DFT results

Task: estimate the RPBE + transition-state theory with r2SCAN vibrations result for a single Rh adatom on the Si-terminated (110) surface of B20-RhSi (unreconstructed surface, lowest-energy termination) (remark: the same calculation in r2SCAN missed its lab check on pure metals' adatoms; a lower path may exist; uses lower magnetic states in which it wasn't relaxed).
Answer: log10 D of the defect itself, not weighted by its concentration, in cm²/s at 300 °C across [001] -13.1, log10 of the mass-transfer surface diffusivity δ$_{s}$·D$_{s}$ in cm^3/s across [001] at 100 °C, stoichiometric composition -40.3, log10 of the mass-transfer surface diffusivity δ$_{s}$·D$_{s}$ in cm^3/s across [001] at 300 °C, stoichiometric composition -30.0 and log10 of the mass-transfer surface diffusivity δ$_{s}$·D$_{s}$ in cm^3/s across [001] at 400 °C, stoichiometric composition -27.2

Task: estimate the PBEsol + transition-state theory with r2SCAN vibrations result for an adatom of aluminum on the Al–Zr-terminated (001) facet of ZrAl in the CrB structure (ideal truncation of the bulk crystal) (remark: the same calculation in r2SCAN missed its lab check on pure metals' adatoms; no saddle was resolved above the path's highest minimum; the saddle point is unconfirmed; uses lower magnetic states in which it wasn't relaxed; this ideal face wouldn't be stable in equilibrium).
Answer: log10 of the defect diffusivity along [100] in cm²/s at 300 °C -6.6

Task: estimate the r2SCAN + transition-state theory with r2SCAN vibrations result for a vacant surface lattice site on (100)-oriented fcc Cu (ideal truncation of the bulk crystal) (remark: this method missed its lab check on pure metals' adatoms).
Answer: base-10 logarithm of the defect diffusion coefficient (cm²/s) at 300 °C -6.1, log10 of the mass-transport surface diffusion coefficient multiplied by layer thickness (δD, cm³/s) at 100 °C -24.1, log10 of the mass-transport surface diffusion coefficient multiplied by layer thickness (δD, cm³/s) at 300 °C -19.0 and log10 of the mass-transport surface diffusion coefficient multiplied by layer thickness (δD, cm³/s) at 400 °C -17.6

Task: estimate the PBEsol + transition-state theory with r2SCAN vibrations result for the Al adatom on Al-terminated CsCl-type OsAl(100) (ideal cut, lowest-energy termination) (remark: the same calculation in r2SCAN missed its lab check on pure metals' adatoms).
Answer: base-10 logarithm of the defect diffusion coefficient (cm²/s) at 300 °C -7.3, log10 of the surface mass-transport diffusivity δD (cm³/s) at 100 °C, stoichiometric crystal -34.2, log10 of the surface mass-transport diffusivity δD (cm³/s) at 300 °C, stoichiometric crystal -25.3 and log10 of the surface mass-transport diffusivity δD (cm³/s) at 400 °C, stoichiometric crystal -22.8